Calculations on AlFe₄Ge (C2/m) with r²SCAN yield a calculated band gap of 0.00 eV.
Calculations on TcIn₇Ag₈Te₈Se₈ (C2) with r2SCAN+rVV10 yield a ΔE_f of -0.32 eV per atom.
Calculations on a dilute S solute in NbZr₅C₅ (C2/m) with r²SCAN yield an enthalpy of solution of S substituting for C of -2.47 eV, a solution energy of S on the C site at saturation of 1.10 eV and a S_C defect relaxation volume ΔV_rel of 11.2 Å^3.
Calculations on AlInO₃ (C2/m) with r²SCAN yield a ΔE_f of -2.54 eV per atom.
Calculations on ZrNi4In (F-43m) with r²SCAN yield a ΔE_f of -0.38 eV per atom.
Calculations on Rb2CuTaS4 (Fddd) with r²SCAN yield a calculated band gap of 2.60 eV.
With r2SCAN+rVV10, we obtain for SnCdAg₂Se₃S (Cm) a V/N of 26.6 Å^3/atom.
As measured, ZnTiO3 (R-3) has a formation enthalpy of -309.1 kcal/mol (298 K). Calculations on ilmenite-type zinc metatitanate (R-3) with r²SCAN yield a ΔE_f of -2.65 eV per atom.
Calculations on the (103) facet of Cd₃AgSc₄ (P4/mmm) with r²SCAN yield a γ_surf of 1.32 J/m².
Calculations on Ca3MgTe4 (P4/mmm) with r²SCAN yield an electronic part of the relative permittivity at the r²SCAN level of 6.38.
With r2SCAN+rVV10, we obtain for the (310) facet of antiperovskite AlSc₃N a γ_surf of 2.02 J/m².
Calculations on IrP₃O₉ (P-1) with HSE yield a smallest vertical energy difference, up to 5 eV, between the electron band and the next band near the conduction band edge in HSE06 of 0.11 eV.
Calculations on HfLa₂CaO₆ (R-3) with HSE yield a calculated minimum direct energy gap of 6.13 eV, a density of 6.64 g/cc and an E_compound − E_competing phases of 43 meV/atom.
Calculations on Mo₂O₁₁P₂ (Pnma) with r²SCAN yield a net magnetization of 0.00 μ_B/atom.
With G₀W₀@r2SCAN, we obtain for Ga₂GeO₅ (Pnnm) a calculated direct–fundamental quasiparticle gap difference (G₀W₀, electron–hole interaction neglected) of 0.00 eV.
Calculations on CuB4O7 (Cmcm) with r2SCAN+U yield a shear modulus of 144 GPa and a Young's modulus of elasticity of 356 GPa.